First-principles data

HSE06 (partly with r2SCAN force constants) + T-matrix and Boltzmann transport run on c-BN, Cu on B's site, charge -2, no free-carrier scattering, 1e20 defects/cm³ (remark: the same calculation in r2SCAN missed its lab check on dopants that give free carriers; the defect's scattering is probably a little low; from a small supercell, whose images affect the defect strongly) finished: mean phonon-defect scattering rate (3 THz) = 0.73 ns⁻¹, mean phonon-defect scattering rate (4 THz) = 3.8 ns⁻¹, mean phonon-defect scattering rate (6 THz) = 370 ns⁻¹, mean phonon-defect scattering rate (8 THz) = 120 ns⁻¹, mean phonon-defect scattering rate (12 THz) = 61 ns⁻¹, mean phonon-defect scattering rate (16 THz) = 130 ns⁻¹
PBEsol (partly with r2SCAN force constants) + T-matrix and Boltzmann transport run on 4H-SiC (space group P63mc), In on C's site, 4H polytype, hexagonal (h) C site, charge +2, 3 unpaired electrons, no free-carrier scattering, 1e20 defects/cm³ (remark: the same calculation in r2SCAN missed its lab check on dopants that give free carriers; the defect's scattering is probably a little low; leaves out scattering by the defect's spin or reorientation; from a small supercell, whose images affect the defect strongly) finished: mean phonon-defect scattering rate (2 THz) = 7.0 ns⁻¹, mean phonon-defect scattering rate (3 THz) = 450 ns⁻¹, mean phonon-defect scattering rate (4 THz) = 29 ns⁻¹, mean phonon-defect scattering rate (6 THz) = 50 ns⁻¹, mean phonon-defect scattering rate (8 THz) = 150 ns⁻¹, mean phonon-defect scattering rate (12 THz) = 160 ns⁻¹